Simulation summary

the gas-phase protolysis MoO2(NH2)Cl + NH3 → MoO2(NH2)2 + HCl by ωB97X-D3(BJ) -> Mo-N distance (new bond in the first product) 1.93 Å, Mo-N Mayer bond order (new bond in the first product) 1.02, Hirshfeld charge on the Mo in the first product 0.94 e, H-Cl distance (new bond in the second product) 1.28 Å, H-Cl Mayer bond order (new bond in the second product) 0.99
amorphous Ga-Zn-O with Ga:Zn = 2:1, O atom (bonded to 2 Ga and 1 Zn at 1.83 to 2.02 Å), defect-free, quenched sample 6 by LAK on r2SCAN geometries (remark: such values missed their lab check; a learned potential made the glass) -> quadrupole coupling C_Q of ¹⁷O 5.84 MHz